The reaction [C5H7O2]* + Hf(NMe2)4 → NMe2* + [C5H7O2]Hf(NMe2)3* (Hf(NMe2)4 = tetrakis(dimethylamido)hafnium) at a full inhibitor layer of acetylacetone (enol) (bound by Hacac → C5H7O2* + ½ H2; 2.7 per nm²), less one molecule per cell, on bare Cu(111) (1.48 nm² cell, gas at 10 Pa) was studied in transition-state theory on rev-vdW-DF2//r²SCAN+rVV10 (remark: not checked against measurements; a product has no bond to the surface, and might desorb; from a constrained structure, not a true saddle; with estimated vibrations), where its log10 of the reverse rate constant in s⁻¹ (250 °C) equals 6.6.
Within PBEsol ΔSCF on r²SCAN+rVV10 geometries, a C atom (in C5H5; bonded to H and 2 C, and to Ru of the surface; one of 4 alike) of the adsorbed product of the step RuCp2 → Ru(C5H5)* + C5H5* on pristine Ru(0001) (adsorbed at an areal density of 0.99/nm²) (remark: not checked against measurements; the product may have lower forms) is found to have a core-level C 1s binding-energy shift (relative to C bonded to H, 2 C and Ru in gaseous RuCp2, after adding the adsorbate-free surface's work function) of -0.93 eV.